When Pt5Cu4Sb [P-1] is calculated with r²SCAN, the volume is 14.3 Å³/atom.